PBEsol predicts that zinc tin nitride (ZnSnN2) in Pca21 (remark: doubtful: it includes the strain energy of another functional's geometry) has a configurational energy (Pna21 ordering taken as zero) of 74.09 meV per atom. revPBE gives hafnium zirconium niobium nitride (HfZrNbN3) in Imm2 (+2.25% biaxial strain parallel to (100), zero out-of-plane strain) a density of states within about 0.2 eV of the Fermi energy of 0.364 states/eV per atom, an E(ε) − E(0) of 22.10 meV per atom and a direction-averaged in-plane stress σip (positive for tension) of 12.43 GPa. PBE gives a two-dimensional structure of SbVN2Cl2 (in-plane εxx = εyy = +0.8%) a WF of 5.7 eV. PBE predicts that NbW3CN3 in Cm has a density of states within about 0.2 eV of the Fermi energy of 0.512 states/eV per atom.